Sr2Fe3O6Te (I4/mmm) by HSE06 → energy of formation -2.0 eV/atom
Mn3Sc2In6Al13O36 (Cm) by r²SCAN → magnetisation with spins free to turn 0.01 T, lead of the lowest order, collinear or not, over parallel spins 227 meV per magnetic atom
TaW4C5 (tantalum tungsten carbide) (R3m) by r²SCAN → net moment 0.0 μB/atom
Pt2Os3O7 (platinum osmium oxide) (Pnma) by r²SCAN → net moment 0.0 μB/atom
Cs2MnF5 (cesium manganese fluoride) (P4/mmm) by r2SCAN+U → net moment 0.0 μB/atom
GeN (P21/m) by r²SCAN → density 5.29 g/cm³, energy above competing phases 70 meV/atom, cohesive energy 4.41 eV/atom, states at Fermi level 0.04 per eV per atom
Cu2MgGeTe4 (I-42m) by HSE06 → calculated least direct gap 0.95 eV
YPt4In intermetallic (F-43m) by the RPA on the bulk modulus (on r2SCAN's orbitals) → bulk modulus by the RPA 189 GPa
SrCa2LaNiFeNb2O12 (Cc) by r²SCAN → density 5.42 g/cm³, energy above competing phases 28 meV/atom, cohesive energy 6.19 eV/atom
Y2Fe3RhGe4 (yttrium iron rhodium germanide) (P-4m2) by PBEsol → density 7.71 g/cm³, energy above competing phases 9 meV/atom, states at Fermi level 0.71 per eV per atom
CuCrF8 (copper chromium fluoride) (P-1) by r2SCAN+U+rVV10 → shear modulus 17 GPa, Young's modulus 42 GPa
NaFe2SbO6 (100) surface (Pbcm) by r2SCAN+U → ionization energy 5.1 eV